DFT results

Task: estimate the DFT-PBEsol result for Sr2MnNiO6 (P4/mmm) (remark: doubtful).
Answer: total magnetic moment per atom 0.24 Bohr magnetons per atom

Task: estimate the DFT (LDA) result for CoNiB (Fmmm) (at 16 GPa).
Answer: total magnetic moment per atom 0.18 Bohr magnetons per atom

Q: What does DFT-PBEsol give for VAl2Ge (P4/mmm)?
A: The total magnetic moment per atom is 0.32 Bohr magnetons per atom.

Task: estimate the DFT-PBE result for Li2Fe3TeO8 (P6_3mc).
Answer: total magnetic moment per atom 0.94 Bohr magnetons per atom

Task: estimate the PBE+U result for Pb3Cr2O6 (R-3c).
Answer: total magnetic moment per atom 0.00 Bohr magnetons per atom

Task: estimate the DFT-PBE result for RuCo3N (C2).
Answer: total magnetic moment per atom 0.75 Bohr magnetons per atom

Task: estimate the DFT-PBEsol result for WV2MoO10 (P-4) (-1% uniaxial strain along [100]) (remark: doubtful: the k-mesh, or the interpolation on it, may be too coarse).
Answer: total magnetic moment per atom 0.13 Bohr magnetons per atom

Task: estimate the DFT-r2SCAN result for Mn2MoO6 (P4_2/mnm).
Answer: total magnetic moment per atom 0.89 Bohr magnetons per atom